DFT results

Compound; Theory; Remark; Defect formation energy at the boundary minus that of the same defect in bulk RuAl [eV]
diffusion of the Ru self-interstitial along the Σ9 (221)[1-10] symmetric tilt grain boundary in CsCl-type RuAl; r²SCAN; not checked against measurements; -4.04